According to r2SCAN, IrSc3Zn2 [P-3m1] has a net magnetization of 0.00 μB/atom.
According to LDA, CrHfSi [Pnma] has a net magnetization of 0.00 μB/atom.
According to r2SCAN, Ni6Zn5Al [P2/m] has a net magnetization of 0.00 μB/atom.
At the r2SCAN level, NdAg3Te3 [R-3] (remark: 4f moments left out) shows a net magnetization of 0.00 μB/atom.
According to r2SCAN, MoO4Sc [P2/c] has a net magnetization of 0.00 μB/atom.
At the r²SCAN+rVV10 level, Ge2Pr3Ru [Pnma] (remark: 4f moments left out) shows a net magnetization of 0.00 μB/atom.
According to r2SCAN, Ca2FeIrO6 [P21/c] has a net magnetization of 0.00 μB/atom.
According to r2SCAN, MgO5Si2 [Pbam] has a net magnetization of 0.00 μB/atom.
At the r²SCAN+rVV10 level, Ni2BiTe [P-6m2] shows a net magnetization of 0.00 μB/atom.
At the r2SCAN level, Cu4Ge4Zr3 [Immm] shows a net magnetization of 0.00 μB/atom.
According to r2SCAN, CrFeP [Pnma] has a net magnetization of 0.00 μB/atom.
At the r2SCAN level, Hf4N3Sb [P6_3/mmc] shows a net magnetization of 0.00 μB/atom.
According to r²SCAN+rVV10, Mo2O11V2 [R-3m] has a net magnetization of 0.00 μB/atom.
At the r²SCAN+rVV10 level, HfMo2O8 [C2/m] shows a net magnetization of 0.00 μB/atom.
According to r2SCAN, Cu3Pd4 [C2/m] has a net magnetization of 0.00 μB/atom.
According to r2SCAN, Al7Au4Sc3 [C2/m] has a net magnetization of 0.00 μB/atom.
At the r²SCAN+rVV10 level, Al2HfZn [P4/mmm] shows a net magnetization of 0.00 μB/atom.
According to HSEsol, CdTe3Zn2 [Cc] has a net magnetization of 0.00 μB/atom.
According to r²SCAN+U, BiNiO3 [P-1] has a net magnetization of 0.00 μB/atom.
At the r²SCAN+rVV10 level, AsCa2Cl [R-3m] shows a net magnetization of 0.00 μB/atom.
According to HSE06, Cd2(SO4)(OH)2 [C2/c] has a net magnetization of 0.00 μB/atom.
At the r2SCAN level, CoGe2Y [Cmcm] shows a net magnetization of 0.00 μB/atom.
According to r2SCAN, Tc3Co [P63/mmc] (remark: the magnetic order is undecided) has a net magnetization of 0.15 μB/atom.
According to r2SCAN, alpha-GeO3Sr has a net magnetization of 0.00 μB/atom.